{"compound": "zinc oxide (ZnO)", "system": "(Na_Zn + Mg_Zn) complex", "method": "PBE0", "remark": "a level of Na_Zn may be missing", "binding energy for Mg_Zn^× + Na_Zn′ → (Mg_Zn-Na_Zn)′ (energy cost of separating the pair) [eV]": -0.01}
{"compound": "Ba-Mg-In-Sn compound BaMg2InSn", "space_group": "P4/nmm, no. 129", "system": "(100) slab, terminated by BaMg2InSn over BaMg2InSn", "method": "r²SCAN", "WF [eV]": 3.5}